Simulation summary

| Formula | Space group | Method | Result |
|---|---|---|---|
| Ca3Rh | Pnma | r²SCAN | average atomic basin volume of calcium from Bader analysis 19.6 Å^3; average atomic basin volume of rhodium from Bader analysis 59.5 Å^3 |
| Ni₂TiZr₂ | P4/mbm | r²SCAN | shortest Ni–Ni bond length 2.54 Å; minimum zirconium–nickel bond distance d_min 2.62 Å; minimum titanium–nickel bond distance d_min 2.83 Å |